Calculated properties

According to r²SCAN+rVV10, the etch step (*Ge)SiH(OH)2 → *GeH + Si(OH)2(g) (Si(OH)2 leaving) on Ge(111), with one H on each top Ge atom (1.25 nm² cell) has a length of the newly formed Ge–H bond in the product of 1.54 Å.